Q: What does GGA-PBEsol give for tetragonal Ga₂MgN₄Sn (space group I-42m)?
A: The elastic stiffness constant C13 is 127.8 GPa, the elastic stiffness constant C33 is 223.7 GPa, the elastic stiffness constant C44 is 115.2 GPa, the Voigt-Reuss-Hill Poisson ratio ν_VRH is 0.286, the longitudinal wave velocity of the polycrystalline aggregate is 6.827 km s⁻¹ and the polycrystalline transverse sound velocity is 3.738 km s⁻¹.

Q: What does HSEsol give for tetragonal NbPt (space group P4/nmm)?
A: The elastic stiffness constant C13 is 191.7 GPa, the elastic stiffness constant C33 is 410.9 GPa, the elastic stiffness constant C44 is 97.66 GPa, the Voigt-Reuss-Hill Poisson ratio ν_VRH is 0.384, the longitudinal wave velocity of the polycrystalline aggregate is 4.715 km s⁻¹ and the polycrystalline transverse sound velocity is 2.048 km s⁻¹.

Task: estimate the GGA-PBEsol result for rhombohedral SeTe₆Zn₇ (space group R3m).
Answer: elastic stiffness constant C13 30.03 GPa, elastic stiffness constant C33 96.10 GPa, elastic stiffness constant C44 21.52 GPa, Voigt-Reuss-Hill Poisson ratio ν_VRH 0.295, longitudinal wave velocity of the polycrystalline aggregate 3.851 km s⁻¹ and polycrystalline transverse sound velocity 2.075 km s⁻¹

Task: estimate the GGA-PBEsol result for trigonal Al₂As₂BP (space group P3m1).
Answer: elastic stiffness constant C13 47.87 GPa, elastic stiffness constant C33 210.2 GPa, elastic stiffness constant C44 40.32 GPa, Voigt-Reuss-Hill Poisson ratio ν_VRH 0.272, Vickers hardness predicted by an empirical model 6.945 GPa and longitudinal wave velocity of the polycrystalline aggregate 6.406 km s⁻¹

Q: What does GGA-PBEsol give for tetragonal Cd₄MgSe₅ (space group I-4)?
A: The elastic stiffness constant C13 is 45.08 GPa, the elastic stiffness constant C33 is 62.46 GPa, the elastic stiffness constant C44 is 22.19 GPa, the Voigt-Reuss-Hill Poisson ratio ν_VRH is 0.364, the longitudinal wave velocity of the polycrystalline aggregate is 3.698 km s⁻¹ and the polycrystalline transverse sound velocity is 1.711 km s⁻¹.

Q: What does rev-vdW-DF2 give for tetragonal IrTi₂ (space group I4/mmm)?
A: The elastic stiffness constant C13 is 139.2 GPa, the elastic stiffness constant C33 is 262.8 GPa, the elastic stiffness constant C44 is 124.8 GPa, the Voigt-Reuss-Hill Poisson ratio ν_VRH is 0.275, the longitudinal wave velocity of the polycrystalline aggregate is 5.550 km s⁻¹ and the polycrystalline transverse sound velocity is 3.094 km s⁻¹.

Task: estimate the DFT-LDA result for trigonal Al₂AsSb (space group P3m1).
Answer: elastic stiffness constant C13 30.45 GPa, elastic stiffness constant C33 135.1 GPa, elastic stiffness constant C44 28.50 GPa, Voigt-Reuss-Hill Poisson ratio ν_VRH 0.264, Vickers hardness predicted by an empirical model 5.352 GPa and longitudinal wave velocity of the polycrystalline aggregate 5.182 km s⁻¹

Task: estimate the GGA-PBEsol result for rhombohedral Cd₂S₃SeZn₂ (space group R3m).
Answer: elastic stiffness constant C13 44.28 GPa, elastic stiffness constant C33 116.2 GPa, elastic stiffness constant C44 19.28 GPa, Voigt-Reuss-Hill Poisson ratio ν_VRH 0.344, longitudinal wave velocity of the polycrystalline aggregate 4.433 km s⁻¹ and polycrystalline transverse sound velocity 2.162 km s⁻¹